{"compound": "InAl2GaAs2P2", "space_group": "Pmm2, orthorhombic", "method": "r2SCAN0", "remark": "doubtful: it includes the strain energy of another functional's geometry", "excess enthalpy over a mechanical mixture of Pmm2 InGa3As2P2 and Pmm2 InAl3As2P2 [meV/atom]": -0.838}